alpha-quartz SiO2 (P3221), As on Si's site next to interstitial H, charge +1, spin 1/2, about C1 symmetry, nucleus: O with 1 Si at 1.66 Å and 1 As at 1.71 Å, 1.71 Å from the atom with the most spin | HSE06 hybrid DFT (remark: this charge is never the stable one) | smallest-magnitude principal value of the ¹⁷O hyperfine tensor -18.0 MHz | ¹⁷O A-tensor eigenvalue of intermediate magnitude -18.6 MHz | largest-magnitude principal value of the ¹⁷O hyperfine tensor -78.8 MHz | core spin-polarisation contribution to A_iso(¹⁷O) 15.6 MHz
IGZO (InGaZnO4) (P2/m), (Al_Ga + Zn_Ga) complex, Ga and Zn ordered in rows, charge 0, spin 1/2, about Cs symmetry, nucleus: O with 1 Al at 1.88 Å and 3 In at 2.23 to 2.27 Å, 2.6 Å from the atom with the most spin | HSE06 hybrid DFT | smallest-magnitude principal value of the ¹⁷O hyperfine tensor 2.93 MHz | ¹⁷O A-tensor eigenvalue of intermediate magnitude 3.01 MHz | largest-magnitude principal value of the ¹⁷O hyperfine tensor -25.1 MHz | core spin-polarisation contribution to A_iso(¹⁷O) 7.88 MHz